Computed values

Within PBEsol on HSE06 geometries, Mg on Sn's site in rutile SnO2 in P42/mnm (charge -1, spin 1/2, about Cs symmetry, nucleus: Sn with 6 O at 2.01 to 2.14 Å, 2.14 Å from the atom with the most spin) (remark: the isotropic part lacks core polarization) is found to have a ¹¹⁹Sn isotropic hyperfine parameter of 155 MHz and a ¹¹⁹Sn dipolar hyperfine coupling T (A∥ = a_iso + 2T) of 3.57 MHz.